Formula & Space group & System & Functional & DOS at EF [states/(eV atom)] \\
\hline
nickel disilicide & Fm-3m & Ge randomly substituted for Si, 2.9 defects per 100 lattice sites, i.e. 4% of the Si sublattice & DFT-PBEsol & 0.32 \\